DFT results

Crystal	Symmetry	System	Functional	Remark	Result
InAl4P2As3	Cm	-	r2SCAN+D3(BJ)	-	hole effective mass m_h* harmonically averaged over directions 0.301 m0
Ga2GeS	I-42d	-	r2SCAN meta-GGA	-	hole effective mass m_h* harmonically averaged over directions 0.254 m0
MoSSe	R3m	two-dimensional crystal, 4 monolayers	MS1	-	hole effective mass m_h* harmonically averaged over directions 0.954 m0
YAgS2	P-421m	-	DFT (PBEsol)	-	hole effective mass m_h* harmonically averaged over directions 0.622 m0; polycrystalline shear modulus in the Voigt-Reuss-Hill approximation 33.25 GPa; polycrystalline Young's modulus (Hill) 86.31 GPa; single-crystal elastic constant C11 113.3 GPa; single-crystal elastic constant C12 58.17 GPa; single-crystal elastic constant C13 51.51 GPa
K5AuP2	R-3m	-	r2SCAN meta-GGA	doubtful	hole effective mass m_h* harmonically averaged over directions 2.400 m0
Ag2ZnBr4	P-42m	-	HSE06 hybrid DFT	-	hole effective mass m_h* harmonically averaged over directions 1.055 m0
ordered Li3Ba2Ta0.5Nb0.5N4	C2	-	DFT (PBEsol)	-	hole effective mass m_h* harmonically averaged over directions 1.779 m0; ΔE_mix vs. C2/c Li3Ba2TaN4 and C2/c Li3Ba2NbN4 0.015 meV atom⁻¹
ordered Sr2Si0.5Ge0.5O4	Pc	-	DFT (PBEsol)	doubtful	hole effective mass m_h* harmonically averaged over directions 2.730 m0